Calculated properties

| compound | system | functional | remark | core-level Co 2p3/2 binding energy (from the Fermi level, calibrated to one measured line) [eV] |
|---|---|---|---|---|
| bare Co(0001) | surface Co atom (bonded to 9 Co, and to C of the adsorbate; 0.1 Å above the adsorbate-free surface's top heavy atom; one of 5 alike) beside the adsorbed product of the step Ru(dmbd)(CO)3 → Ru(dmbd)(CO)2* + CO* (dmbd = 2,3-dimethylbutadiene), coverage 1.19 per nm² | RPBE ΔSCF on r2SCAN+rVV10 geometries | its lab check passed, but had no case like this; its calibration, in a metal, may not carry over; the product may have lower forms; about the mean of a spin-split line | 778.18 |